Simulation summary

Task: estimate the r2SCAN+rVV10 result for the reaction GeH4 → GeH3* + H* (opening one of the surface's Si-O bonds) on SiO2 (amorphous, dried, strained exposed Si, 1.4 free OH/nm²) (1.45 nm² cell) (remark: one patch of a glass that a learned potential made; the slab has a lower form).
Answer: interatomic distance across the newly formed Ge–O bond in the relaxed product 1.82 Å and interatomic distance across the newly formed H–Si bond in the relaxed product 1.46 Å

Q: What does harmonic transition-state theory on RPBE//rev-vdW-DF2 give for *SiH2F → *SiHF + *H over Ir(211) (remark: the saddle is mainly another motion than the bond's breaking)?
A: The log10 of the site-normalized backward rate constant in s⁻¹ at unit coverages, 300 °C is 0.5.

Q: What does PBE0-D3(BJ) give for the gas-phase reaction SiF(CH3)3 → Si(CH2)(CH3)2 + HF (remark: not checked against measurements)?
A: The Δ_rH(298 K) is 360.9 kJ mol⁻¹ and the molar reaction entropy at 298 K, 1 bar is 147 J/(mol K).

Task: estimate the rev-vdW-DF2 result for Hf(HCl)NCl on the Hf/N-terminated (100) surface of HfN (remark: the program warned about an electronic state).
Answer: q_ads (Bader) -0.85 e, ΔWF on adsorption, 1.03 nm² per adsorbate 0.42 eV and highest adsorbate normal-mode frequency (harmonic approximation) 2737 cm^-1

Task: estimate the HSE06 on r2SCAN geometries result for an O atom (bonded to 2 In and 1 Zn; 3.90 Å from the defect) at an O vacancy (charge 0; the missing O was bonded to 2 In, 1 Ga and 1 Zn; nearest metals Ga at 1.7 Å, In at 2.0 Å, In at 2.2 Å, Zn at 2.2 Å and Zn at 3.1 Å) in amorphous phase of In-Ga-Zn-O with 2:1:1 cation stoichiometry (remark: such values missed their lab check; a learned potential made the glass; it may ionize in a larger cell).
Answer: nuclear quadrupole coupling constant C_Q of ¹⁷O 5.60 MHz

Q: What does harmonic transition-state theory on optB88-vdW//rev-vdW-DF2 give for the reaction Ti(CH3CH(CH2)CH3)I3* → TiI3* + CH3CH(CH2)CH3* on Al-terminated γ-TiAl(110) (remark: the same calculation in rev-vdW-DF2 missed its lab check on barriers)?
A: The log10 of the forward rate constant in s⁻¹ at 200 °C is 9.1, the log10 of the forward rate constant in s⁻¹ at 300 °C is 9.8, the log10 of the forward rate constant in s⁻¹ at 400 °C is 10.2 and the log10 of the site-normalized backward rate constant in s⁻¹ at unit coverages, 300 °C is 8.6.

Q: What does r2SCAN-D4//ωB97X-D3(BJ) give for the gas-phase electron–SbOCl2 collision process yielding the SbCl2⁺ fragment ion, a neutral O atom and 2 free electrons (remark: not checked against measurements)?
A: The thermochemical threshold E_th(0 K) is 11.47 eV.

Q: What does HSE06 on r2SCAN geometries give for a Ga atom (neighbours O at 1.80, 1.83 and 1.89 Å; nearest metal Ga at 2.74 Å; 1.8 Å from the defect) with the most spin in its sphere at an O vacancy holding one H (charge 0; as H on metal; the missing O was bonded to 3 Ga; nearest metals Ga at 1.6 Å, Ga at 1.8 Å, Ga at 2.0 Å, Ga at 3.5 Å and Ga at 3.5 Å) in amorphous Ga-Zn oxide (Ga:Zn = 5:1) (remark: not checked against measurements; a learned potential made the glass; the structure isn't a minimum in HSE06; this method's Ga and In couplings were 30 to 70% too small in two measured radicals; the isotropic part lacks core polarization; this form is never the stable one in HSE06)?
A: The isotropic component of the ⁶⁹Ga hyperfine coupling tensor is 1487 MHz, the principal hyperfine parameter A_ii(⁶⁹Ga), smallest by absolute value is 1414 MHz, the principal ⁶⁹Ga HFCC (middle in magnitude) is 1418 MHz and the largest-magnitude principal value of the ⁶⁹Ga hyperfine tensor is 1629 MHz.

Q: What does B2GP-PLYP-D3(BJ)//ωB97X-D3(BJ) give for the gas-phase electron–SiHF2I collision process yielding the SiF2I⁺ fragment ion, a neutral H atom and 2 free electrons (remark: not checked against measurements)?
A: The thermochemical threshold E_th(0 K) is 11.95 eV.

Task: estimate the HSE06 on r2SCAN geometries result for an O atom (bonded to 2 In and 1 Zn at 1.95 to 2.18 Å) in amorphous phase of In-Ga-Zn-O with 1:1:2 cation stoichiometry (defect-free, quenched sample 5) (remark: such values missed their lab check; a learned potential made the glass).
Answer: nuclear quadrupole coupling constant C_Q of ¹⁷O 5.11 MHz

Task: estimate the scalar-relativistic r2SCAN result for an isolated pair of neutral Rh and Ag atoms (lowest electronic state found, the interaction energy over the bare nuclei's repulsion) (remark: not checked against measurements).
Answer: screening function χ at an internuclear separation of 1.4 Å 0.00170, screening function χ at an internuclear separation of 1.5 Å 0.00115, screening function χ at an internuclear separation of 1.6 Å 0.000764, screening function χ at an internuclear separation of 1.8 Å 0.000299, screening function χ at an internuclear separation of 2 Å 4.45e-05 and screening function χ at an internuclear separation of 2.2 Å -8.08e-05

Task: estimate the ωB97M-V without VV10//ωB97X-D3(BJ) result for gaseous P(tBu) (name: (tert-butyl)phosphorus) (remark: not checked against measurements).
Answer: mean static electronic polarizability volume α′ 11.7 Å3

Q: What does r2SCAN+rVV10 give for an m-HfO2 (011) slab in vacuum (P21/c, 3 cation layers) (bare) (remark: not checked against measurements)?
A: The in-plane polar displacement of cations relative to anions at the film centre (magnitude) is 0.076 Å and the magnitude of the cation off-centring relative to the anions, perpendicular to the surface, at the centre of the film is 0.003 Å.

Task: estimate the r2SCAN+rVV10 result for a (110) slab in vacuum with 10 cation layers cleaved from bulk rock-salt MgO (space group Fm-3m) (2×2 cell, with 2 HCl taken up on each face per 50 Å² cell) (remark: not checked against measurements; sensitive to the arrangement of H; the k-mesh can miss a band edge).
Answer: bulk-referenced electron affinity (average of the two surfaces) 2.23 eV

Q: What does RPBE//rev-vdW-DF2 give for loss of one Cl atom from adsorbed SiBr3Cl to the surface, forming SiBr3* and Cl*, on Si-terminated NbSi2(10-12) (remark: the path may rise further; only an estimate, as no saddle converged; the reactant is unbound in this method, so this means little)?
A: The activation energy (E_a) relative to the adsorbed reactant state is 0.62 eV.

Task: estimate the LC-ωPBE-D3(BJ)/SMD//B3LYP-D4 result for the acid hydrolysis of the Si-O bond in the silicon oxynitride cluster model Si(NH2)(OH)2-OSiH3 by aqueous H3O⁺ (3 further explicit waters, etchant at 1 mol/L, associative path) (remark: this method missed its lab check; probably overstates the barrier, as another protonated group would leave first).
Answer: Gibbs free energy barrier at 25 °C (largest rise from the reactants or any preceding minimum) 31.7 kJ mol⁻¹ and log10 of the Eyring rate constant per bond (s⁻¹) at 25 °C and 1 M etchant 7.2